## tetragonal Y2AlGe2 (P4/mbm)
r²SCAN, from the optical spectrum results
conduction-electron plasma energy: 3.23 eV

## CaPdPtGe2 (I-4m2)
r²SCAN, from the optical spectrum results
conduction-electron plasma energy: 5.37 eV

## orthorhombic KZr3AsS4 (Pmma), wavelength: 633, thickness: 10
r²SCAN+rVV10, from the optical spectrum results
conduction-electron plasma energy: 2.30 eV

## cubic KBa3Bi4O12 (Im-3m)
r²SCAN, from the optical spectrum results
conduction-electron plasma energy: 3.86 eV

## cubic KPt2 (Fd-3m)
r²SCAN, from the optical spectrum results
conduction-electron plasma energy: 5.10 eV

## hexagonal BaRhPdPt3 (P-6m2)
r²SCAN, from the optical spectrum results
conduction-electron plasma energy: 4.00 eV

## cubic PdAsS (P213), wavelength: 633, thickness: 10
PBEsol, from the optical spectrum results
conduction-electron plasma energy: 3.14 eV

## rhombohedral Ta2Cd6SnC (R-3m), wavelength: 532, thickness: 10
PBEsol, from the optical spectrum results
conduction-electron plasma energy: 5.55 eV

## cubic Li2MgSb (F-43m)
r²SCAN, from the optical spectrum results
conduction-electron plasma energy: 4.38 eV

## trigonal Pb3Zn17S17 (P3m1), wavelength: 555, thickness: 200
r²SCAN, from the optical spectrum results
conduction-electron plasma energy: 2.16 eV

## tetragonal Na5BaHg2 (P4/mmm)
r²SCAN+rVV10, from the optical spectrum results
conduction-electron plasma energy: 4.09 eV

## CaPdAl (Pbcm)
r²SCAN, from the optical spectrum results
conduction-electron plasma energy: 3.81 eV

## orthorhombic dimagnesium plumbide (Mg2Pb) (Pnma)
r²SCAN, from the optical spectrum results
conduction-electron plasma energy: 3.56 eV

## orthorhombic Au2Cd (Immm), wavelength: 633, thickness: 10
PBEsol, from the optical spectrum results
conduction-electron plasma energy: 8.83 eV

## trigonal K2Ag3BH4 (P3)
r²SCAN+rVV10, from the optical spectrum results
conduction-electron plasma energy: 4.73 eV

## tetragonal LiTlSb2 (P4/mmm)
r²SCAN, from the optical spectrum results
conduction-electron plasma energy: 7.14 eV

## tetragonal SrCu2Si2 (I4/mmm)
r²SCAN, from the optical spectrum results
conduction-electron plasma energy: 5.82 eV

## tetragonal YCu2Sn2 (P4/nmm)
r²SCAN, from the optical spectrum results
conduction-electron plasma energy: 4.81 eV

## cubic LiAuZn2 (Fm-3m)
r²SCAN, from the optical spectrum results
conduction-electron plasma energy: 8.96 eV

## AgTi3S6 (R-3)
r²SCAN+rVV10, from the optical spectrum results
conduction-electron plasma energy: 2.31 eV

## hexagonal Laves phase HfAl2
r²SCAN, from the optical spectrum results
conduction-electron plasma energy: 2.38 eV

## Ba7Ga4Sb9 (Pmmn)
r²SCAN+rVV10, from the optical spectrum results
conduction-electron plasma energy: 1.72 eV

## LuAl2B6 (P6/mmm)
r²SCAN, from the optical spectrum results
conduction-electron plasma energy: 5.77 eV

## tetragonal Pt3Ga2Al3Si (I-4m2)
r²SCAN, from the optical spectrum results
conduction-electron plasma energy: 7.06 eV